First-principles data

At the DFT (PBE) level, neutral V_Ga in hexagonal Be3Ga [#187] (supercell size: 48 atoms) shows an electronic density of states near the Fermi level (within about 0.4 eV) of 0.223 states/eV per atom.

At the RPBE level, P substituting for O (next to 1 Mg and 3 Mo) in Mg2Mo3O8 [P63mc] (1 in 16) (remark: doubtful: the cell's symmetry or starting geometry may have kept it from a lower structure) shows an electronic density of states near the Fermi level (within about 0.4 eV) of 0.253 states/eV per atom.

According to DFT (PBE), Ta_Mo (site 1 of 2) in orthorhombic Nb2W3Mo2 [#42] (12.5% Ta-doped) has an electronic density of states near the Fermi level (within about 0.4 eV) of 0.591 states/eV per atom.

According to LDA+SOC, monoclinic NbWSe3Te [#6] has an electronic density of states near the Fermi level (within about 0.4 eV) of 0.434 states/eV per atom.

At the DFT-LDA level, Bi_Ti in trigonal TiMoS2Se2 [#156] (1 out of 4) shows an electronic density of states near the Fermi level (within about 0.4 eV) of 0.324 states/eV per atom.

According to DFT (PBEsol), a neutral N interstitial in Ru [Fm-3m] (27-atom cell) has an electronic density of states near the Fermi level (within about 0.4 eV) of 0.953 states/eV per atom.

According to AM05, Ga_Si (site 4 of 7) in trigonal ordered Sn0.25Si1.75GeC [#156] (14.3% Ga-doped) has an electronic density of states near the Fermi level (within about 0.4 eV) of 0.137 states/eV per atom.

According to DFT-LDA, Pb_Sb in pyrite-type PtSb2 [#205] (12.5% Pb-doped) has an electronic density of states near the Fermi level (within about 0.4 eV) of 0.376 states/eV per atom.

At the DFT (r2SCAN) level, Ir substituting for Ru in LaRu2Cd2B [P4/mmm] (1 in 8) shows an electronic density of states near the Fermi level (within about 0.4 eV) of 0.579 states/eV per atom.

At the optB88-vdW level, SrCu2Sb2 [P4/nmm] shows an electronic density of states near the Fermi level (within about 0.4 eV) of 0.280 states/eV per atom.

At the DFT (r2SCAN) level, a neutral B-on-P antisite (4-fold site) in InBP2 [R3m] (28-atom cell) shows an electronic density of states near the Fermi level (within about 0.4 eV) of 0.151 states/eV per atom.

At the DFT (PBE) level, Ta_Hf (site 2 of 2) in monoclinic Hf2TiNbN4 [#10] (1 out of 8) shows an electronic density of states near the Fermi level (within about 0.4 eV) of 0.385 states/eV per atom.